According to ωB97M-V/SMD//B3LYP-D4, the first transition state in the aqueous cleavage of the Si-H bond of Si(OSiH3)(SiH3)2-H (a cluster model of silicon's native oxide) by water (helped by H3PO4) (3 further explicit waters, etchant at 1 mol/L, associative path; at this point: Si-O forms) has a Si(central)–H(leaving) Wiberg index of 0.82, a central Si atomic charge (IAO) of 0.72 e, an IAO charge on the leaving H of -0.21 e and a Wiberg index of the developing Si···O bond of 0.41.
At the PBEsol ΔSCF on r2SCAN+rVV10 geometries level, a Sn atom (bonded to 4 N) of intact adsorbed Sn(NMe2)4 on bare Ge(100), with buckled dimers (p(2×2)) (coverage 0.78 per nm²) (remark: not checked against measurements; at best metastable, as a reacted form is lower; less sure, as electrons probably drifted into a level that the hole pulls down) shows a Sn 3d5/2 BE shift referenced to Sn bonded to 4 N in the free tetrakis(dimethylamino)tin molecule of -0.61 eV.
According to rev-vdW-DF2, RuCp2 adsorbed on bare WC(0001), ending in W (undissociated, 1.14 molecules/nm²) (remark: partly dissociated, with a bond stretched by over 18%) has a minimum Ru-W distance between adsorbate Ru and surface W of 2.54 angstrom.
At the r2SCAN+rVV10 on rev-vdW-DF2 geometries level, an ordered monolayer of the phosphonic acid C7H9O3P (R-PO(OH)2 → RPO3H* + ½ H2, R = benzyl) on clean Ni(111) (3.21 molecules/nm², 1 per cell) (remark: not checked against measurements) shows a grafting energy per molecule from the vapour onto the ungrafted surface (favourable when negative) of -2.33 eV and a substrate workfunction (WF) before SAM deposition of 5.01 eV.
According to r2SCAN+rVV10, BCl3 on α-Al2O3(0001) after chlorination, with terminal Cl at 5.1/nm² and bridging OH at 5.1/nm² (undissociated, 0.73 molecules/nm²) has a min. nonbonded d(Cl···Cl), adsorbate-surface of 3.76 angstrom and a largest B-Cl bond length change, adsorbed minus free molecule of 0.001 angstrom.
At the DFT-r2SCAN level, an O atom (bonded to 1 In and 2 Ga; 2.62 Å from the defect) at interstitial H (charge -1; as a hydroxyl; nearest metals Ga at 2.6 Å, Ga at 2.6 Å, Ga at 2.7 Å, Ga at 2.8 Å and Ga at 3.0 Å) in amorphous In-Ga-O with In:Ga = 1:5 (remark: not checked against measurements; a learned potential made the glass; metals trap two of the electrons, and in HSE06 such forms are almost never as stable as charge +1; includes a lasting rearrangement of the glass; without the cell's charged background, about 0.2 eV higher per unit of positive charge; with the core hole its sign may differ) shows an initial-state O 1s core-level binding energy shift relative to the O average in the defect-free film of -0.25 eV and a ΔEB(O 1s, initial state) with respect to the same site in the defect-free cell of 0.21 eV.
According to DFT-r2SCAN, a-InGaZnO (In:Ga:Zn = 4:2:3) with one O atom replaced by Cl (remark: a learned potential made the glass; not checked against measurements; some of the neutral vacancies are shallow in r2SCAN, and may ionise in a larger cell) has a standard deviation over sites of the Fermi level, counted upwards from the conduction band minimum, at which the ion takes two electrons and parts into a neutral O vacancy and a distant ion (charge +1) of 0.21 eV.
According to DD-RSH-CAM, a Mn interstitial in Zn4SeS3 in P-43m (ordered alloy) (remark: a lower state may be missing; this method missed its lab check on levels) has a ZPL (h⁺ capture at q = +1) of 3.01 eV, a relaxation energy E_rel (hole capture, initial charge +1) of 1.16 eV, a mean phonon energy Eph for capture of a hole by the +1 charge state of 24 meV, a Huang–Rhys factor S (lower bound, hole capture, q = +1) of 49.0, a classical barrier for nonradiative hole capture in charge state +1 of 0.75 eV and an emission peak energy for radiative hole capture in charge state +1 of 1.86 eV.
At the DFT-r2SCAN level, a Zn atom (bonded to 4 O; to 5 O without the defect; 2.31 Å from the defect) at an O vacancy holding one H (charge +1; as H on metal; the missing O was bonded to 2 In and 2 Zn; nearest metals Zn at 1.9 Å, In at 2.0 Å, Zn at 2.3 Å, In at 2.4 Å and Ga at 3.4 Å) in non-crystalline InGaZnO4 formed by cooling at 3 kelvin per picosecond (remark: not checked against measurements; a learned potential made the glass; without the cell's charged background, about 0.2 eV higher per unit of positive charge; with the core hole its sign may differ) shows an initial-state Zn 1s core-level binding energy shift relative to the Zn average in the defect-free film of 0.13 eV and a ΔEB(Zn 1s, initial state) with respect to the same site in the defect-free cell of 0.57 eV.
According to DFT-HSE06, a pair made of a Si monovacancy and P incorporated on the Si sublattice in zincblende silicon carbide (energetically preferred configuration in each charge state) (remark: the spin is unsure; not checked against measurements) has a hydrostatic strain-induced shift in formation energy for charge state q = 0 at ΔV/V = -1.5% of -13 meV, a hydrostatic strain-induced shift in formation energy for charge state q = 0 at ΔV/V = +1.5% of -2 meV, an E_f(ε) − E_f(0) for charge state q = 0, biaxial strain ε = -2% in the (001) plane, most favorable orientation of -92 meV, an E_f(ε) − E_f(0) for charge state q = 0, biaxial strain ε = +2% in the (001) plane, most favorable orientation of -85 meV, a formation enthalpy change of the defect in charge state 0 with uniaxial loading along [110] to -1% strain, preferred orientation of -18 meV and a formation enthalpy change of the defect in charge state 0 with uniaxial loading along [110] to +1% strain, preferred orientation of -25 meV.
At the r2SCAN with a full core hole level, an O atom (neighbours Ga at 1.82 Å (which has 4 O), Ga at 1.85 Å (4 O)) in amorphous phase of In-Ga-Zn-O with 1:4:1 cation stoichiometry (quenched sample no. 6, free of defects, convolved with a 1 eV broadening function, energies calibrated on the observed peak of ZnO) (remark: not checked against measurements; a learned potential made the glass) shows an O K-edge absorption cross section at the 1st of 2 peaks of 1.32 Mb and an O K-edge XAS intensity at the top of peak 2 of 2 (as a cross section) of 0.50 Mb.
At the scalar-relativistic PBE0 level, an isolated pair of neutral Ta and Pb atoms (lowest electronic state found, head-on collision, by centre-of-mass energy) (remark: not checked against measurements; lacks spin-orbit coupling, which matters here) shows an apsis of the collision at 1 eV of 2.126 angstrom, an apsis of the collision at 3 eV of 2.020 angstrom, an apsis of the collision at 10 eV of 1.822 angstrom, an apsis of the collision at 30 eV of 1.579 angstrom and an apsis of the collision at 100 eV of 1.288 angstrom.
According to PBEsol on r2SCAN geometries, an extra Ni atom in amorphous In2O3 (mean over cells' lowest sites) (remark: not checked against measurements; a learned potential made the glass; charge or spin leaves the guest in some cells; an electronic state is unsure; this method may prefer other sites; a charge between them is left out, as it didn't stay on the guest; inside a band) has a transition level (+2/-1) above Ev of 1.04 eV.
At the PBEsol on r2SCAN geometries level, an extra Ti atom in organosilicate glass (SiCOH) with one methyl group to each Si (mean over cells' lowest sites) (remark: not checked against measurements; the glass is a bond-switching model) shows a double donor level (+2/+1) above Ev of 1.82 eV.
At the G0W0@ωB97X-D3(BJ)//ωB97X-D3(BJ) level, gaseous Mo(CO)4(PF3) (name: tetracarbonyl(trifluorophosphine)molybdenum) (remark: not checked against measurements) shows an ionization energy of occupied level 1, counted from the highest, degenerate levels grouped of 8.4 eV, an ionization energy of occupied level 2, counted from the highest, degenerate levels grouped of 8.5 eV, an ionization energy of occupied level 3, counted from the highest, degenerate levels grouped of 12.5 eV, an ionization energy of occupied level 4, counted from the highest, degenerate levels grouped of 14.0 eV, an ionization energy of occupied level 5, counted from the highest, degenerate levels grouped of 14.6 eV and an ionization energy of occupied level 6, counted from the highest, degenerate levels grouped of 15.2 eV.
According to r2SCAN + transition-state theory, interstitial H in amorphous In-Ga-Zn oxide (In:Ga:Zn = 1:1:2) (162-atom sample no. 8) (remark: a learned potential made the glass; the activation energy is too high, to judge by measurements) has a log D (base 10, D in cm²/s) for the +1 charge state at 100 °C of -15.7, a log D (base 10, D in cm²/s) for the +1 charge state at 200 °C of -12.7 and a log D (base 10, D in cm²/s) for the +1 charge state at 300 °C of -10.8.